First-principles data

Hg2MgTe3 (Cmc21) was studied in r2SCAN and r2SCAN+rVV10, where its highest polar longitudinal frequency equals 262 cm-1. Within r2SCAN and r2SCAN+rVV10, Zn3Al2Te6 (R3) is found to have a highest polar longitudinal frequency of 324 cm-1.